Simulation summary

aqueous In-N scission with the HF/H3O⁺ pair as the etchant (InF2(H2O)-NHIn(OH)2(H2O) cluster for InN), explicit solvation by 3 extra waters, 1 molar etchant in preassociated form, bond from metal to entering group formed first / LC-ωPBE-D3(BJ)/SMD//B3LYP-D4 (remark: this method missed its lab check; the metal has fewer neighbors than in many solids, so may react far more easily than its film; the metal may hold too few waters; ωB97M-V's barriers on metals are below measured ones; forms with a further bridge, which can be much lower, were left out) / effective activation Gibbs energy at 25 °C (maximum rise above the lowest preceding minimum, reactants included) 84.1 kJ mol⁻¹ / log10 of the pseudo-first-order Eyring rate constant per bond in s⁻¹ at 25 °C and 1 mol/L preassociated etchant -1.9
monoclinic HfO2 [P21/c], Ir at the Hf position (Ir_{Hf}), charge +2, spin 3/2, about C1 symmetry, nucleus: Ir with 6 O at 1.86 to 2.01 Å, part of the defect and with the most spin / hybrid DFT (HSE06) (remark: transition-metal guests' couplings missed their lab check; the ground state is unsure; much of the isotropic part may be the PAW potential's error; the PAW potential made test molecules' isotropic parts too large; the orbital term is left out, and may be large; the isotropic part lacks core polarization; in a test radical the isotropic part was over 25% off the all-electron value) / Fermi contact hyperfine coupling of ¹⁹³Ir -70.8 MHz
amorphous indium zinc oxide with an atomic In:Zn ratio of 1:2, In atom (bonded to 6 O at 2.12 to 2.33 Å), no defects, quench #7 / HSE06 on r²SCAN geometries (remark: such values missed their lab check, which had only other elements; a learned potential made the glass) / ¹¹⁵In C_Q -136 MHz
amorphous In-Ga oxide (In:Ga = 3:1), O atom (bonded to 4 In at 2.12 to 2.25 Å), defect-free, quenched sample 8 / HSE06 on r²SCAN geometries (remark: such values missed their lab check; a learned potential made the glass) / oxygen-17 quadrupolar coupling C_Q 3.14 MHz
aqueous In(OH)F(H2O)-OIn(OH)2(H2O) + HCl reaction (In–O cleavage, In2O3 cluster model), explicit solvation by 3 extra waters, 1 molar etchant in preassociated form, bond from metal to entering group formed first / PBE0-D3(BJ)/SMD//B3LYP-D4 (remark: this method missed its lab check; the metal has fewer neighbors than in many solids, so may react far more easily than its film; the metal may hold too few waters; ωB97M-V's barriers on metals are below measured ones; forms with a further bridge, which can be much lower, were left out) / effective activation Gibbs energy at 25 °C (maximum rise above the lowest preceding minimum, reactants included) 32.4 kJ mol⁻¹ / log10 of the pseudo-first-order Eyring rate constant per bond in s⁻¹ at 25 °C and 1 mol/L preassociated etchant 7.1
pristine MgO(100) surface, ligand transfer O* + PF5 → O-PF4* + F*, which hands F to a top Mg atom (originally bonded to 5 O), A = 1.41 nm² per surface cell / RPBE//r²SCAN+rVV10 (remark: not checked against measurements; a halogen has also taken the site of a surface O) / reaction energy from the separated reactants to the product, at the best site found -1.79 eV
a-InGaZnO (In:Ga:Zn = 1:1:4), Zn atom (bonded to 4 O; 2.96 Å from the defect) at an O vacancy (charge 0; the missing O was bonded to 3 Zn; nearest metals Zn at 1.6 Å, Zn at 1.7 Å, Zn at 2.1 Å, Zn at 3.0 Å and Zn at 3.0 Å) / DFT (r2SCAN) (remark: not checked against measurements; a learned potential made the glass; with the core hole its sign may differ) / initial-state Zn 1s binding energy relative to the average for zinc in the defect-free film 0.10 eV / initial-state Zn 1s core-level binding energy shift relative to the same atom in the defect-free structure 0.09 eV
wurtzite GaN [P63mc], P at the N position paired with Li at the Ga position (P_{N}–Li_{Ga}), charge +1, spin 1/2, about C1 symmetry, nucleus: N with 1 P at 1.75 Å, 2 Ga at 1.99 to 2.00 Å and 1 Li at 2.00 Å, 1.75 Å from the atom with the most spin / hybrid DFT (HSE06) (remark: this charge is never the stable one) / a_iso(¹⁴N) 2.12 MHz / ¹⁴N anisotropic hyperfine constant b (A∥ = a + 2b) 3.62 MHz / C_Q(¹⁴N) 3.04 MHz / η_Q 0.26 / Voronoi spin population of the atom 0.063 electrons / N_s↑ − N_s↓ in the atom's PAW sphere 0.001 electrons
gas-phase protolysis TiH2CpCl + H2 → TiH3Cp + HCl / PBE0-D3(BJ)//ωB97X-D3(BJ) (remark: the same calculation in ωB97M-V missed its lab check on transition metals' reaction enthalpies) / ΔH_r(T = 298 K) 205.8 kJ mol⁻¹
diamond cubic Si, Te on a lattice site paired with In on a lattice site (Te_{Si}–In_{Si}), charge 0, spin 1/2, about C3v symmetry, nucleus: Si with 4 Si at 2.35 to 2.36 Å, 5.75 Å from the atom with the most spin, mean of 3 alike / DD-PBE0 on HSE06 geometries (remark: the cell is far too small for this state; the isotropic part lacks core polarization) / isotropic HFCC of ²⁹Si -22.7 MHz / anisotropic ²⁹Si hyperfine constant b (A∥ = a + 2b) -0.21 MHz
Aurivillius-phase SrBi2Ta2O9 [Cmc21], Fe at the Ta position (Fe_{Ta}) / hybrid DFT (HSE06) (remark: this method missed its lab check) / highest stable charge state 3 e / lowest charge state that is stable -3 e
β-Ga2O3 (C2/m) with 8.33% Re occupancy of the Ga sublattice (N_Re = 3.2×10²¹ cm⁻³), periodic supercell, dopant charge state q = 0, site next to 6 O, undoped r2SCAN cell parameters, SOC not included / LAK on r²SCAN geometries (remark: not checked against measurements; dopant states pin the Fermi level, so the carrier count is an estimate) / E_V(doped) − E_V(undoped) with the host cores aligned -0.103 eV / spectral weight retained by the valence band edge 96 % / rhenium character of the valence band edge 0.3 % / valence-band-edge spin splitting ΔE_v (minority − majority) 0.041 eV / shift of the conduction band minimum on doping, referenced to the host atomic cores 0.150 eV / band-unfolding weight of the CBM state 85 %
antipolar orthorhombic (Pbca) Hf0.5Zr0.5O2, clamped to the polar phase's (011) plane at +1% biaxial strain, in its own lowest orientation, one quasi-random Hf16Zr16O64 cell / r²SCAN+rVV10 / V/N_cation 33.73 Å3 / (σ_xx + σ_yy)/2 with z along the plane normal, tensile positive 5.1 GPa
N2 on Mo(110) with 2.7 preadsorbed CH2CHCH2 per nm², lateral cell area: 1.12 nm² / RPBE//rev-vdW-DF2 (remark: the same calculation in rev-vdW-DF2 missed its lab check on clean surfaces) / adsorbate binding energy (negative = attractive) -0.81 eV / adsorption energy relative to that on the clean surface (positive = destabilized) -0.03 eV
HfSiO4 [I41/amd], Ti on Hf's site next to a vacancy of Hf, charge -1, spin 1/2, about C1 symmetry, nucleus: Si with 4 O at 1.58 to 1.66 Å, 3.21 Å from the atom with the most spin / r²SCAN on HSE06 geometries (remark: this charge is never the stable one) / Voronoi spin population of the atom -0.001 electrons
free-standing TiO2 in the rutile structure (P42/mnm, (100) slab, thickness = 6 cation layers), 2×2 cell with per-face substitution 1 × (3 O ⟶ 2 N), 54 Å² cell area / one-shot HSE06 on r²SCAN+rVV10 orbitals and geometries (remark: not checked against measurements; one-shot gaps come out too wide in this compound; the k-mesh can miss a band edge) / electron affinity (EA) at the higher-vacuum-level face 4.21 eV / electron affinity (E_vac − E_C), lower-E_vac surface 4.17 eV / computed VBM–CBM gap (counting any surface states) 3.59 eV